First-principles data

r2SCAN shifted to the HSE06 gap gives Ca2MgMoN4 [Pmn21] an onset of direct absorption at 1 per μm of 3.76 eV, a calculated onset above band gap of 0.17 eV, an onset of direct absorption at 10 per μm of 4.18 eV, a direct absorption at 589 nm of 0.00 per μm and an efficiency of an ideal solar cell 0.5 μm thick by direct absorption of 0.4 %. r²SCAN gives ScPd6Sb2 [C2/m] an electrons per atom (filled shells, Sc 3d) of 1.8, a band centre from the Fermi level (filled shells, Sc 3d) of -3.14 eV, an electrons per atom (filled shells, Pd 4d) of 9.4, a band centre from the Fermi level (filled shells, Pd 4d) of -3.20 eV, an electrons per atom (filled shells, Sb 5s) of 1.5 and a band centre from the Fermi level (filled shells, Sb 5s) of -10.42 eV. r²SCAN gives C₆Ca [P6₃/mmc, No. 194] an elastic constant (C11) of 757 GPa, an elastic constant (C12) of 84.0 GPa, an elastic constant (C13) of 37.0 GPa, an elastic constant (C33) of 144 GPa and an elastic constant (C44) of 21.6 GPa. r²SCAN gives CuGa₃La₂ [Fmmm, No. 69] a mean Bader charge (La) of 1.48 e, a mean Bader charge (Cu) of -0.61 e and a mean Bader charge (Ga) of -0.78 e. r²SCAN predicts that Cu₄MgY₅ [P4/mmm, No. 123] has a states at the Fermi level of 0.66 per eV per atom. r²SCAN gives Ga₂PdRhSr [I-4m2, No. 119] a states at the Fermi level per eV per atom of its element (Sr 4d) of 0.37, a states at the Fermi level per eV per atom of its element (Rh 4d) of 0.36, a states at the Fermi level per eV per atom of its element (Pd 4d) of 0.11, a states at the Fermi level per eV per atom of its element (Ga 4s) of 0.053 and a states at the Fermi level per eV per atom of its element (Ga 4p) of 0.41. r²SCAN gives CoTi₃ [Pnma, No. 62] a nearest neighbours (Ti–Co) of 2.39 Å. GW (G0W0@r2SCAN) gives B₂O₁₆PtS₄ [P-1, No. 2] a calculated band gap of 6.0 eV. r2SCAN+rVV10 predicts that C4H8Cl2O [C2/c] has a field gradient Vzz (O) of -17.9 ×10²¹ V/m², a field gradient's asymmetry (O) of 0.26, a quadrupole coupling size (O) of 11.1 MHz and a highest NQR line (O) of 3.28 MHz. r2SCAN+rVV10 predicts that La2FeCo [R3m] (remark: metallic, and in good metals electrons carry most of the heat) has a bulk over shear modulus of 5.85, a longitudinal sound speed of 2.56 km/s, a transverse sound speed of 0.96 km/s, a mean sound speed of 1.08 km/s, a Debye temperature of 109 K and a minimum lattice thermal conductivity of 0.28 W/(m K). r2SCAN+rVV10 gives TbTe₃ [Cmcm, No. 63] a reflectance (450 nm) of 29 %, a reflectance (550 nm) of 45 %, a reflectance (633 nm) of 64 % and a reflectance (650 nm) of 65 %. r²SCAN predicts that InPd₂Yb₂ [P4/mbm, No. 127] has a mean interband ε2 from 800 to 2500 nm of 55. r2SCAN+rVV10 shifted to the HSE06 gap gives Cl₅N₂Sr₄ [Immm, No. 71] a refractive index at long wavelengths of 1.86, an electronic permittivity of 3.45, a refractive index at 589 nm of 1.98, a birefringence at long wavelengths of 0.113, a birefringence at 589 nm of 0.337 and an onset of direct absorption at 1 per μm of 2.27 eV. r2SCAN+rVV10 gives CuScSnTe3 [P21/m] an electrons per atom (filled shells, Cu 3d) of 9.8, a band centre from the valence band top (filled shells, Cu 3d) of -2.50 eV, an electrons per atom (filled shells, Sc 3d) of 1.7, a band centre from the valence band top (filled shells, Sc 3d) of -2.47 eV, an electrons per atom (filled shells, Sn 5s) of 1.9 and a band centre from the valence band top (filled shells, Sn 5s) of -6.35 eV. HSE06 predicts that Mg2Te2O7 [Cm] has a calculated band gap of 4.5 eV. r2SCAN+rVV10 gives Sb₃SnTe₄Y₈ [R-3m, No. 166] a calculated band gap of 0.0 eV. HSE06 predicts that BrO₂RbS [Pmmn, No. 59] has a calculated least direct gap of 2.71 eV and a calculated band gap with spin-orbit coupling of 2.68 eV. r²SCAN gives Ag₅Al₄Ba₂Ge [Amm2, No. 38] a states at the Fermi level of 0.29 per eV per atom. r²SCAN predicts that Ti₆Zn₇ [R-3m, No. 166] has a net magnetic moment of 0.0 μB per atom. r2SCAN + SOC gives NbO₄Sc [Pnc2, No. 30] a valence spin splitting of 0.00 meV, a conduction spin splitting of 13 meV and a conduction spin splitting coefficient α of 0.07 eV Å. r²SCAN predicts that Cu₂LaLuO₂S₂ [P4mm, No. 99] has an electron density of states mass of 0.39 m_e, an effective density of conduction states at 300 K of 6.1e+18 per cm³, a distance to the next conduction band of 0.26 eV, a hole mass of 1.2 m_e, a hole density of states mass of 2.6 m_e and an effective density of valence states at 300 K of 1e+20 per cm³. HSE06 predicts that BaSe₁₆Ti₁₂ [P-1, No. 2] has a sizes of the largest moments within atomic spheres (Ti) of 1.04 μB. r²SCAN predicts that CaCu₄O₈Sr₂ [Cmmm, No. 65] has a quadrupole coupling size (Ca) of 2.09 MHz and a highest NQR line (Ca) of 0.447 MHz. r²SCAN gives TiZr [Amm2, No. 38] a reflectance (450 nm) of 59 %, a reflectance (550 nm) of 59 %, a reflectance (633 nm) of 59 % and a reflectance (650 nm) of 60 %.